Q: What does r2SCAN+rVV10 give for the (31-3) surface of CrAsS4 [C2/m, monoclinic] (S (out of CrAsS4) termination above CrAsS3 (out of CrAsS4) and CrAsS4)?
A: The change in distance of the outermost S atoms from the slab midplane on relaxation is -0.95 Å.